Crystal  Space group  System  Functional  Result
Hf2VPtN  P4/mmm  neutral Pt vacancy, 30-atom cell, from the pure elements  PET-OMat-S (machine-learned potential)  E$_{f}$ 4.21 eV
Pt$_{5}$Ag$_{3}$  Cm  neutral O interstitial (O$_{\mathrm{i}}$), supercell of 32 atoms  MGGAC  DOS within ~0.4 eV of E$_{F}$ 0.643 states/eV per atom